Calculated properties

At the rev-vdW-DF2 on r2SCAN+rVV10 geometries level, one Re atom on substrate-free monolayer 1H-MoTe2 with one vacant Mo site (remark: not checked against measurements; leaving the opening costs more) shows a barrier to pass through the sheet from its deepest site of 5.92 eV.
According to transition-state theory on HSE06//r2SCAN+rVV10 with r2SCAN+rVV10's prefactor, one adsorbed sodium atom on a dimerized Si(100)-(2×1) surface whose dimer atoms each carry a single hydrogen atom (remark: the same calculation in r2SCAN+rVV10 missed its lab check on barriers; may depend on the cell and k-mesh; only a scale, as the barrier is under 3 kT) has a rate per path of hopping in the easiest direction (25 °C) of 6.3e+10 s⁻¹, a rate per path of hopping in the easiest direction (100 °C) of 1.1e+11 s⁻¹, a rate per path of hopping in the easiest direction (250 °C) of 1.9e+11 s⁻¹ and a rate per path of hopping in the easiest direction (400 °C) of 2.7e+11 s⁻¹.
At the HSE06 on r2SCAN geometries level, an O atom (bonded to 1 In and 2 Ga; 3.48 Å from the defect) at an O vacancy (charge 0; the missing O was bonded to 2 In, 1 Ga and 1 Zn; nearest metals Zn at 1.4 Å, In at 1.8 Å, In at 2.3 Å, Ga at 2.7 Å and Ga at 3.8 Å) in amorphous In-Ga-Zn oxide (In:Ga:Zn = 2:3:1) (remark: such values missed their lab check; a learned potential made the glass) shows a quadrupole coupling C_Q of ¹⁷O of 4.11 MHz.
According to harmonic transition-state theory on rev-vdW-DF2, the surface reaction Zn(C2H5)2(ads) → Zn(C2H5)(ads) + C2H5(ads) on Mo(110) at an initial C2H5 coverage of 3.6 nm⁻² (A = 1.12 nm²) (remark: this method missed its lab check on clean surfaces' barriers; the layer rearranges into a higher form than its reference, and a lower one may exist; an adsorbed state may be short-lived; may be too fast, as any rise to the separated fragments isn't counted) has a log10 of the forward rate constant in s⁻¹ (200 °C) of 12.8, a log10 of the forward rate constant in s⁻¹ (300 °C) of 12.8 and a log10 of the forward rate constant in s⁻¹ (400 °C) of 12.9.
At the B3LYP-D4/C-PCM with no outer waters level, [TeF3(OH)2]− in water (distorted square pyramid, spin multiplicity 1) shows a O-H bond length of the most positive H of 0.975 Å, a zero-point energy of 80.6 kJ/mol and a coordination number of Te of 5.
At the RPBE ΔSCF on r2SCAN+rVV10 geometries level, a surface Ta atom (bonded to 10 Ta, and to 2 F and S of the adsorbate; 0.1 Å above the adsorbate-free surface's top heavy atom) beside reacted SF6 (split into FS (on Ta) and 5 × F (on Ta)) on bare Ta(110) (coverage 0.81 per nm²) (remark: its lab check passed, but had no case like this; other products may be lower) shows a core-level Ta 4f7/2 binding energy (from the Fermi level, calibrated to one measured line) of 22.69 eV and a core-level Ta 4f7/2 binding-energy shift (relative to the substrate's own line) of 1.12 eV.
At the HISS level, Br added to a Si dangling bond backed by two C and one N, near the interface between nitrided SiO2 and the (11-20) face of 4H-SiC (distance 0.7 Å from interface 2 into 4H-SiC) (remark: one site in one model; the site was built around H, so may be tight; a lower structure may be missing; not checked against measurements) shows a passivation reaction energy (negative if exothermic) exchanging atoms with Br2 molecules (Fermi level at mid-gap of 4H-SiC) of -1.79 eV and a passivation reaction energy (negative if exothermic) from HBr, releasing 1/2 H2 (Fermi level at mid-gap of 4H-SiC) of -1.23 eV.
According to detailed balance with unit sticking on optB88-vdW//rev-vdW-DF2, cyclo[C(CH3)(SiCl3)CHCHCHCH] adsorbed on Si-terminated HfSi(210) (axes b < c < a) (remark: the same calculation in rev-vdW-DF2 missed its lab check on binding energies) has a log10 of the desorption rate constant in s⁻¹ (200 °C) of 6.2, a log10 of the desorption rate constant in s⁻¹ (300 °C) of 8.4 and a log10 of the desorption rate constant in s⁻¹ (400 °C) of 9.9.
At the optB88-vdW on rev-vdW-DF2 geometries level, an ordered monolayer of the carboxylic acid C7H5F9O2 (R-COOH → RCOO* + ½ H2, R = 1H,1H,2H,2H-perfluorohexyl) on clean Ru(0001) (packing density 3.17 molecules/nm², 2 per supercell) (remark: not checked against measurements) shows a reaction energy per molecule (from the uncoated surface and the gas, negative if favourable) of -1.99 eV.
At the ωB97X-D3(BJ) level, gaseous RuO(OH)F3 shows a dipole moment of 2.65 D.
According to ωB97M-V/SMD//B3LYP-D4, the H2O2-induced oxidation in water of the Ge–Si linkage in a GeH2(SiH3)–SiH3 cluster representing SiGe (stepwise oxidative pathway, 1 M etchant, 4 added explicit waters) (remark: this method missed its lab check) has an electronic energy of the reactant complex relative to the separated reactants of -21.4 kJ/mol, an electronic energy of the intermediate relative to the separated reactants (with the bond whole) of 48.5 kJ/mol, an electronic energy of the second transition state relative to the separated reactants (Ge-O forms, Ge-Si breaks, O-O breaks and H transfer) of 68.5 kJ/mol and an electronic energy of the product complex relative to the separated reactants of -451.0 kJ/mol.
At the r2SCAN level, Co substituting for Al at the coincidence interface of RhAl(110) with O-terminated α-quartz SiO2(0001) (one solute atom per 1.25 nm², matched at 10:6 surface cells, rotated by 0°, SiO2 strained by 0.9% and -1.1%) (remark: not checked against measurements; an idealized interface, with no sites tried inside the SiO2; the partner has distorted; the conductor would break within itself first; the fracture surfaces are metastable; the bare oxygen-rich face may have a lower form) shows a free-surface segregation energy from a substitutional site in bulk RhAl (negative if bound) (solute on the RhAl fracture surface) of -0.35 eV.
According to r2SCAN+rVV10, the reaction O-H* + SiH3Cl → O-SiH3* + HCl (first ligand exchange) on α-cristobalite SiO2(101) with 4.9 single silanols per nm² (1.63 nm² cell) has a highest occupied level of the slab (after the step, with any gaseous product gone, relative to vacuum) of -7.96 eV, a lowest unoccupied level of the slab (after the step, with any gaseous product gone, relative to vacuum) of -1.48 eV and a change in the cell's outward dipole (after the step, with any gaseous product gone, from the surface before the step) of 0.18 e Å.
According to binary-encounter-Bethe (BEB) theory on G0W0 levels//ωB97X-D3(BJ), gaseous AlMe3(OMe2) (name: (dimethyl ether)trimethylaluminium) (remark: not checked against measurements) has an electron energy at the peak of the ionization cross section of 70 eV.
According to HSE06, the La_Hf–N_O center in zircon-type HfSiO4 (lowest-energy configuration for each charge state) (remark: the supercell may bias an open shell's anisotropy; not checked against measurements) has a slope of the formation energy with tensile biaxial strain in the (001) plane (charge 0) of -407 meV/%, a slope of the formation energy with tensile strain under uniaxial stress along [100] (charge 0, minimum over orientations) of -224 meV/% and a slope of the formation energy with tensile strain under uniaxial stress along [100] (charge 0, maximum over orientations) of -164 meV/%.
At the HSE06 on r2SCAN geometries level, an In atom (bonded to 6 O; 3.27 Å from the defect) at interstitial H (charge +1; as a hydroxyl; nearest metals Ga at 2.4 Å, Ga at 2.5 Å, In at 2.6 Å, Ga at 2.9 Å and In at 3.3 Å) in amorphous In-Ga-O with In:Ga = 1:2 (remark: such values missed their lab check, which had only other elements; a learned potential made the glass; includes a lasting rearrangement of the glass) shows a quadrupole coupling C_Q of ¹¹⁵In of 206 MHz.